Calculated properties

crystal; symmetry; system; method; remark; result
P42/nmc tetragonal ZrO2 containing 3.12% silicon on the metal sites; -; 0 GPa, Zr31SiO64 quasirandom supercell, single configuration; r²SCAN+rVV10; this method missed its lab check; "mean static k value at fixed strain 41.7; lowest principal clamped static permittivity ε^S 19.9; ε_2^S (static, ε_1^S ≤ ε_2^S ≤ ε_3^S, principal values) 52.4; largest principal static dielectric constant at fixed strain 52.9"
gas-phase reaction PMe3 + H2O → PMe2(OH) + CH4; -; -; r²SCAN-D4//PBE0-D3(BJ); not checked against measurements; ΔH_298K for the reaction -43.5 kJ/mol
bare Mo(110); -; "reaction MoO2Cl2 → MoO2Cl2* (between the inhibitors) at a full inhibitor layer of butanal (bound by butanal → C4H7O* + ½ H2; 5.9 per nm²), 1.54 nm² cell"; optB88-vdW//r²SCAN+rVV10; "not checked against measurements; the adsorbed precursor is ionized, so this holds only at about one per cell; the top may be a constrained point on the way into the layer"; activation energy from the adsorbed state 1.33 eV
monoclinic (P21/c) Hf0.5Zr0.5O2 with Sm on 6.25% of the cation sites and compensating vacancies on 1.56% of the O sites; -; stress-free, one quasi-random Hf15Zr15Sm2O63 cell; GGA-PBEsol; not checked against measurements; ε_∞ (mean) 5.04
chlorinated m-HfO2(-111), Cl areal density 9.2 × 10¹⁴ cm⁻²; -; reaction Hf(acac)* + Cl* + Hacac(g) → Hf(acac)2* + HCl(g) at a top Hf atom (originally bonded to 4 O and 3 Cl), lateral cell area of 1.31 nm²; r²SCAN+rVV10; "not checked against measurements; includes the strain of a crowded layer; may include a rearrangement of the surface"; reaction energy of the ligand's uptake -0.37 eV
amorphous Si3N4 with 4.3 NH2 and 4.3 NH per 100 Å² of surface; -; "reaction Mo(CO)6 → Mo(CO)5* + CO at a full inhibitor layer of butyltrihydroxysilane (bound by Si(nBu)(OH)3 + NH2* → SiC4H11O3* + NH3; 3.4 per nm²), less one molecule per cell,, lateral cell area: 1.16 nm²"; r²SCAN+rVV10; "not checked against measurements; its edge-sharing tetrahedra may be unusually reactive; one patch of a glass that a learned potential made; the reference layer relaxed to a lower form; the slab has a lower form"; "adsorbed-product state energy with respect to the isolated reactants 0.73 eV; reaction energy to the fully separated products, referenced to the separated reactants 0.62 eV"
amorphous MoO3 with 4.1 OH per nm² (a model of molybdenum's native oxide); -; reaction RuO4 → RuO4 (which only trades O with the surface, and is left with no bond to it), 1.46 nm² cell, gas at 10 Pa; transition-state theory on ωB97M-V//r²SCAN+rVV10; "r2SCAN+rVV10 missed its lab check on sticking probabilities; a product has no bond to the surface, and might desorb; an upper limit; from a constrained structure, not a true saddle; one patch of a glass that a learned potential made; the product can fall back, so it assumes a further step that takes 1 s; with estimated vibrations"; "log10 of the net rate per site in s⁻¹ at 150 °C, for this reaction in the absence of competing ones -11.0; log10 of the net rate per site in s⁻¹ at 250 °C, for this reaction in the absence of competing ones -8.6; log10 of the net rate per site in s⁻¹ at 350 °C, for this reaction in the absence of competing ones -8.1; log10 of the net rate per site in s⁻¹ at 450 °C, for this reaction in the absence of competing ones -8.5"
amorphous Al2O3 with 7.2 OH per nm²; -; reaction O-H* + RuO4 → O-RuO3(OH)*, 1.11 nm² cell; HSE06-D3(BJ)//r²SCAN+rVV10; "not checked against measurements; one patch of a glass that a learned potential made; other bonds change too; the slab has a lower form"; adsorbed-product state energy with respect to the isolated reactants 0.07 eV
the gas-phase ligand exchange Co(acac)2 + BH3 → CoH(acac) + BH2OC(CH3)(CHC(CH3)(O)); -; acac: acetylacetonate; PBE0-D3(BJ)//ωB97X-D3(BJ); not checked against measurements; transition-state enthalpy at 298 K (relative to the separated reactants, quartet path, step 1 of 2) -87.1 kJ/mol
clean Cu(111); -; "reaction [C6H4N3]* + Ru(tmm)(CO)3 → [C6H4N3]Ru(tmm)(CO)2* + CO (Ru(tmm)(CO)3 = tricarbonyl(trimethylenemethane)ruthenium) at a full inhibitor layer of benzotriazole (bound by benzotriazole → C6H4N3* + ½ H2; 4.7 per nm²), lateral cell area: 1.48 nm²"; optB88-vdW//r²SCAN+rVV10; "not checked against measurements; from a constrained structure, not a true saddle"; "apparent barrier (transition state vs. separated reactants) 3.54 eV; activation energy from the adsorbed state 4.10 eV"
isolated neutral Si–Pt atom pair; -; lowest-lying state found, unrestricted orbitals; scalar-relativistic r²SCAN; -; "⟨S²⟩ at 0.6 Å 2.01; ⟨S²⟩ at 0.7 Å 2.01; ⟨S²⟩ at 0.8 Å 2.01; ⟨S²⟩ at 0.9 Å 2.05; ⟨S²⟩ at 1 Å 2.01; ⟨S²⟩ at 1.1 Å 2.01"
In2O3 in the amorphous phase; -; "In atom (bonded to 5 O and 1 H; to 6 O without the defect; 2.17 Å from the defect) at an O vacancy holding one H (charge +1; as H on metal; the missing O was bonded to 4 In; nearest metals In at 2.2 Å, In at 2.2 Å, In at 2.4 Å, In at 2.6 Å and In at 3.6 Å)"; LAK on r²SCAN geometries; "such values missed their lab check, which had only other elements; a learned potential made the glass; includes a lasting rearrangement of the glass"; ¹¹⁵In C_Q 250 MHz
reaction Al(CH3)(Cp)* → Al(CH3)* + (Cp)* on Al-terminated γ-TiAl(110); -; -; rev-vdW-DF2; -; "Al-C separation at the saddle point for the dissociating bond 2.66 Å; absolute value of the transition-state imaginary frequency, frozen slab 60 cm⁻¹; transition-state net Bader charge of the adsorbate -0.63 e; ZPE correction to E_a,fwd -0.02 eV"
HfO2, tetragonal, S.G. P42/nmc, cation sites 3.12% In and 3.12% Ta; -; 0 GPa, Hf30InTaO64 quasirandom supercell, single configuration; GGA-PBEsol; "not checked against measurements; the tetragonal cell has distorted in this method"; "shortest lattice parameter of the pseudocubic cell 5.053 Å; second-longest pseudocubic lattice parameter 5.085 Å; largest pseudocubic lattice parameter 5.167 Å"
TiAl2; Cmmm, No. 65; Al randomly substituted for Ti, c = 6.2/100 per lattice site, or 19% relative to Ti sites only; GGA-PBEsol; -; "density 3.45 g/cm3; relative volume difference from the pristine crystal with the same number of sites (uncertain by 0.5 percentage points or more) 1.0 %"
amorphous indium gallium zinc oxide with an atomic ratio of In:Ga:Zn = 1:1:2; -; "Ga atom (neighbours O at 1.82, 1.85 and 1.86 Å; nearest metal Ga at 3.04 Å; 1.89 Å from the defect) with the most spin in its sphere at an O vacancy holding one H (charge 0; as H on metal; the missing O was bonded to 2 Ga and 1 Zn; nearest metals Ga at 1.9 Å, Zn at 2.5 Å, Ga at 2.7 Å, Zn at 3.1 Å and Zn at 3.2 Å)"; HSE06 on r²SCAN geometries; "not checked against measurements; a learned potential made the glass; this method's Ga and In couplings were 30 to 70% too small in two measured radicals; the isotropic part lacks core polarization; this form is never the stable one in HSE06"; "A_iso(⁶⁹Ga) 2113 MHz; ⁶⁹Ga principal hyperfine coupling (smallest in magnitude) 2036 MHz; gallium-69 principal hyperfine parameter A of intermediate magnitude 2038 MHz; principal ⁶⁹Ga HFCC (largest in magnitude) 2266 MHz"
hydroxyl-covered monoclinic ZrO2(-111) with a bridging OH density of 4.5 × 10¹⁴ cm⁻²; -; "C atom (in C5H7O2; bonded to O and 2 C; one of 2 alike) of reacted acetylacetone (enol) (split into C5H7O2 (on Zr) and H (on O)), adsorption density 0.75 nm⁻²"; r²SCAN ΔSCF on r²SCAN+rVV10 geometries; "its lab check passed, but had no case like this; other products may be lower; less sure, as electrons probably drifted into a level that the hole pulls down"; C 1s core-level binding energy (CLBE, from the surface's pre-adsorption vacuum level, aligned to one measured peak) 291.71 eV
amorphous SiO2 with 4.1 OH/nm²; -; "band of the Si-O stretch of OH bonded to Si (mixed with the motion of the slab's own bonds; one mode per cell) at the reacting site before the step O-H* + SiMe3(OEt) → O-SiMe3* + EtOH, lateral cell size 1.5 nm²"; r²SCAN+rVV10; one small patch, and a learned potential made the glass; "mean internuclear distance r of the bonds taking part in the stretch 1.633 Å; longitudinal interatomic force constant (Cartesian IFC) of the bond 25.9 eV/Å²"
isolated neutral Zr–La atom pair; -; lowest state identified, negative values mean the lanthanum end is negative; scalar-relativistic r²SCAN; -; "dipole moment at a separation of 0.35 Å 0.03 D; dipole moment at a separation of 0.4 Å -3.78 D; dipole moment at a separation of 0.45 Å -3.00 D; dipole moment at a separation of 0.5 Å -2.23 D; dipole moment at a separation of 0.6 Å -1.18 D; dipole moment at a separation of 0.7 Å -1.72 D"
gas-phase reaction Ta(NtBu)(NEt2)3 + NH3 → Ta(NtBu)(NH2)(NEt2)2 + HNEt2; -; -; ωB97M(2)//PBE0-D3(BJ); "not checked against measurements; the barrier from the reactants' complex may be much higher"; enthalpy of activation, ΔH‡, at T = 298 K for a single step, with separated reactants as the zero of enthalpy 31.7 kJ/mol
Hf0.25Zr0.75O2:Ge (Pca2₁, Ge on 6.25% of cation sites); -; 0 GPa, Zr23Hf7Ge2O64 quasirandom supercell, single configuration; HSE; -; "mean static k value at fixed strain 26.2; low-frequency dielectric constant along [100], the long axis, at constant strain 20.0; constant-strain static dielectric constant, b-axis component 29.3; clamped static relative permittivity along the polar axis c 29.2"
hydroxylated wurtzite ZnO(0001), with 5.6 bridging OH per nm², after adsorbing 5.5 HCl per nm²; -; 1.08 nm² cell; r²SCAN+rVV10; "a rebuilt layer, which a real surface needn't reach; from a provisional projection; the polar slab has an unscreened field"; "ICOHP(H-O), mean for added H bonded to 1 O -8.91 eV; average covalent bond order ICOBI between H and O for newly added H bonded to 1 O 0.72"
H-passivated Si(100)-2×1 with each dimer atom bonded to one H; -; methoxo(methyl)bis(methylcyclopentadienyl)hafnium adsorbed, lateral cell area: 1.18 nm²; ωB97M-V//r²SCAN+rVV10; not checked against measurements; molecular E_ads, negative for exothermic adsorption -0.85 eV
amorphous indium gallium zinc oxide with an atomic ratio of In:Ga:Zn = 5:1:6; -; O atom (bonded to 2 Ga and 1 Zn at 1.82 to 1.95 Å), defect-free, melt-quenched sample 4; HSE06 on r²SCAN geometries; "such values missed their lab check; a learned potential made the glass"; nuclear quadrupole coupling constant C_Q of ¹⁷O 5.34 MHz